{"compound": "cleavage of the Si–N bond in the cluster model Si(SiH3)2(NH2)–NHSiH3 of silicon-rich nitride by HF in water", "system": "extra explicit waters: 3, etchant: 1 M, mechanism: associative, path: alternative to the lowest found", "method": "LC-ωPBE-D3(BJ)/SMD//B3LYP-D4", "remark": "this method missed its lab check; rough, as a constrained structure stands in for a saddle; ωB97M-V's Si-N barriers are far below those from measured etch rates", "Gibbs free energy of activation ΔG‡ at 25 °C for the greatest climb from the reactants or any previously reached minimum [kJ mol⁻¹]": 74.4}
{"compound": "bilayer of α-In2Se3-type Al2Te3 (fourfold side down) in AbBcA BcCaB stacking", "system": "stacking listed bottom to top, anions in uppercase", "method": "r2SCAN+rVV10", "remark": "rough, as the gap is nearly or fully closed", "van der Waals gap (distance between facing atomic planes) [angstrom]": 3.543, "interlayer shear mode of rigid layers [cm^-1]": 11.6, "rigid-layer LBM frequency [cm^-1]": 19.8}
{"compound": "near-interface Ti–H complex (Ti on the Si site) in Si4O5N2/Si(001)", "system": "at a depth of 3.1 Å in the Si from interface 1", "method": "DFT-r2SCAN", "remark": "one site in one model; the passivant doesn't stay bonded at the defect; includes a wider rearrangement of the stack; not checked against measurements", "ε(+1/0) − E_VBM, Si [eV]": 0.05}
{"compound": "cluster of 5 Bi atoms on Ag(111)", "system": "adsorbed without reacting with the surface", "method": "r2SCAN+rVV10", "remark": "this method missed its lab check", "E_upright/heaped − E_flat [eV]": 0.94}
{"compound": "aqueous cleavage of the Hf-O bond of Hf(OH)3-OAl(OH)2(H2O) (a cluster model of doped or mixed HfO2) by F⁻", "system": "3 additional explicit water molecules, 1 M etchant, pathway in which the metal first binds the incoming group", "method": "r2SCAN-D4/SMD//B3LYP-D4", "remark": "this method missed its lab check; includes the metal's uptake of water; the metal may hold too few waters; forms with a further bridge, which can be much lower, were left out", "Gibbs free energy of TS2 (Hf–O bond cleavage) relative to the separated reactants at 25 °C [kJ mol⁻¹]": -53.2}
{"compound": "cubic SrTiO3 (Pm-3m) with La on 3.7% of the Sr sites (6.2×10²⁰ cm⁻³)", "system": "periodic array of neutral dopants, at the undoped r2SCAN lattice, no spin-orbit coupling", "method": "TASK on r2SCAN geometries", "remark": "the same calculation in HSE06 missed its lab check; forms that distort the whole host were lower", "calculated band gap change of the undoped host at the same electron concentration in a jellium background [eV]": 0.059, "optical effective mass m*_opt of the dopant-free host with as many extra electrons and a uniform neutralizing background [mₑ]": 0.746, "unscreened plasma energy ħω_p of the undoped host at the same electron density in jellium [eV]": 1.07}
{"compound": "β-Ga2O3", "system": "Zn-S pair (ZnGa–SO), charge +3, at a 6-fold site of Ga and a 4-fold site of O, C1 but nearly Cs symmetry, local vibrational mode: the highest of 2", "method": "HSE06 at r2SCAN's lattice", "remark": "its lab check passed, but had no case like this", "harmonic wavenumber ν̃ [cm^-1]": 952}
{"compound": "Ca-Nb co-doped m-ZrO2 (P21/c), 6.25 cat% Ca and 12.5 cat% Nb", "system": "0 GPa, Zr26Nb4Ca2O64 quasirandom supercell, single configuration", "method": "r2SCAN+rVV10", "density [g/cm³]": 5.726, "effective polar phonon frequency [cm^-1]": 340}
{"compound": "polar orthorhombic (Pca21) ZrO2 with Ba on 6.25% of the cation sites and Ta on 12.5% of the cation sites", "system": "stress-free, one quasi-random Zr26Ta4Ba2O64 cell, lowest unconstrained path found for polarization reversal in 32 formula units", "method": "HSE06 on r2SCAN+rVV10 geometries", "calculated band gap (at the transition state) [eV]": 5.09}
{"compound": "a-LaAlO3", "system": "reaction La-O + H2 → La-H + H-O of one molecule with one La-O bond, at a representative 2.68 Å La–O bond, with the attacked La coordinated by 6 O, and the leaving O by 1 Al and 3 La at 92°, 100° and 141° to that bond", "method": "PBE0-D3(BJ) on r2SCAN+rVV10 geometries", "remark": "the same calculation in r2SCAN+rVV10 missed its lab check on reaction energies; a learned potential made the glass; other bonds change too; the search is unsure in glasses with a metal; the attacked bond doesn't fully break", "reaction energy relative to the gas-phase molecule and the pristine glass (negative = exothermic) [eV]": 1.25}
{"compound": "cuprite (Cu2O)", "system": "Cl atom occupying an O lattice site (ClO), overall spin moment 1 μB when the defect charge is 0, 0 μB when it is -1, metastable arrangement when it is -1", "method": "DFT-r2SCAN", "remark": "it has rearranged away from the named sites; one charge is never the lowest (negative U); such barriers missed their lab check, and real ones can be far lower", "ΔEb for electron capture, q = 0 (classical, from potential energy curves along the configuration coordinate) [eV]": 0.00, "nonradiative electron capture barrier in the Marcus approximation, charge state 0 before capture [eV]": 0.00, "Marcus activation energy for hole capture by the defect in charge state -1 [eV]": 0.43}
{"compound": "bare Ru(0001)", "system": "band of the up-and-down vibration of H bonded to three Ru (mixed with the in-plane vibration of H bonded to three Ru; 3 modes per cell) at the reacting site before the step SiH2* → SiH* + H* (earlier: SiH4 dissociates at its bond to H, then the fragment gives H to the face), 1.0 nm² cell", "method": "r2SCAN+rVV10", "remark": "such values missed their lab check in r2SCAN+rVV10; one H had left the Si atom beforehand, which the equation doesn't show", "intensity-weighted band centre (harmonic) [cm^-1]": 1300, "ν̃_harm with H replaced by ²H [cm^-1]": 922}